{"formula": "BiGaCl6", "sg": "R-3", "xc": "HSE06", "theoretical minimum direct energy gap [eV]": 3.792, "arithmetic mean of the Voigt and Reuss shear moduli [GPa]": 17.27, "VRH-averaged elastic modulus E [GPa]": 41.77, "second-order elastic constant C11 [GPa]": 42.18, "second-order elastic constant C12 [GPa]": 4.57, "second-order elastic constant C13 [GPa]": 19.06}
{"formula": "SrV10O15", "sg": "Cmce", "case": "+3% uniaxial strain along [010]", "xc": "PBEsol", "total magnetic moment per atom [Bohr magnetons per atom]": 0.23}
{"formula": "Nb2Co4AlGa", "sg": "P4/mmm", "case": "P4/mmm order with 33% unlike pairs", "xc": "PBEsol", "mean atomic volume [Å3/atom]": 12.5}
{"formula": "Ru2Pt7", "sg": "P-31m", "xc": "r²SCAN+rVV10", "mean atomic volume [Å3/atom]": 14.7}
{"formula": "In6BAs7", "sg": "R3m", "xc": "MACE-MPA-0 (machine-learned potential)", "E_f [eV/atom]": -0.06}
{"formula": "RbTlRuF6", "sg": "F-43m", "case": "on the lattice of KTlRuF6", "xc": "SOGGA11", "spin polarization near E_F [%]": -100, "largest atomic spin magnetic moment [μ_B]": 1.494}
{"formula": "Ru2AgCu3", "sg": "Amm2", "case": "+3% uniaxial strain along [001], other dimensions held", "xc": "r2SCAN", "average nearest-neighbor distance ⟨d_NN⟩ [Å]": 2.505, "minimum first-shell coordination distance d_min of Cu [Å]": 2.505, "first-shell Cu bond distance (max.) [Å]": 3.008}
{"formula": "beta-hafnium metal", "experiment": "Hf (hcp, P63/mmc): shear modulus 55.8 GPa, Young's modulus 138 GPa, Poisson's ratio 0.26", "xc": "CHGNet 0.3.0 (machine-learned potential)", "remark": "doubtful: the cell is unstable against strain in DFT", "arithmetic mean of the Voigt and Reuss shear moduli [GPa]": 19.31, "VRH-averaged elastic modulus E [GPa]": 54.73, "second-order elastic constant C11 [GPa]": 121.6, "second-order elastic constant C12 [GPa]": 103.5, "second-order elastic constant C44 [GPa]": 31.87, "VRH Poisson's ratio": 0.417}